First-principles data

Crystal & System & Functional & Remark & Log10 of the uptake rate on Cu(111) over that on SiOCH (150 °C) & Log10 of the uptake rate on Cu(111) over that on SiOCH (250 °C) & Log10 of the uptake rate on Cu(111) over that on SiOCH (350 °C) \\
\hline
bare Cu(111) versus methylated amorphous SiO2 (a model of SiOCH), with 2.8 Si-CH3 and 1.4 OH per nm² & initial uptake of bis(cyclopentadienyl)cobalt after the inhibitor acetylacetone (enol) (100 Pa; a full layer wherever it stays), precursor at 10 Pa & transition-state theory on optB88-vdW//r²SCAN+rVV10 (no better than guessing on published processes) & r2SCAN+rVV10 missed its lab check on sticking probabilities; first steps on ideal surfaces, not a film's selectivity; one patch of a glass that a learned potential made; the slab may have a lower form; this approach missed its lab check on selectivity; uptake on Cu(111) is rough & 6.9 & 4.5 & 3.0 \\